DFT results

Formula & Space group & System & Theory & Remark & Surface energy [J/m²] \\
\hline
ScKSeTe & R3m, No. 160 & (11$\bar{2}$0) face, 8.2 Å film & r²SCAN & - & 0.43 \\
ZnIrMnTi & F$\bar{4}$3m, No. 216 & (110) face, 6.3 Å film & r²SCAN & doubtful & 1.87 \\
Ta3Pd & Cmmm & (100) surface, 8.6 Å film & LDA & doubtful: it includes the strain energy of another functional's geometry & 2.92 \\
CaY2Ru & P4/mmm & (110) surface, 7.2 Å film & r²SCAN+rVV10 & - & 1.12 \\
Ni$_{3}$Rh & Pm$\bar{3}$m, No. 221 & (111) face, 4.1 Å film & PBEsol+SOC & - & 2.17 \\
ZrNi3Ge2 & P63/mmc & (10-10) surface, 6.8 Å film & r²SCAN & - & 1.98 \\
VZrHfN$_{3}$ & Imm2, No. 44 & (010) face, 6.7 Å film & r²SCAN & - & 1.66 \\
AuLaBa$_{2}$ & P4mm, No. 99 & (110) face, 8.3 Å film & WC & doubtful: it includes the strain energy of another functional's geometry & 0.69 \\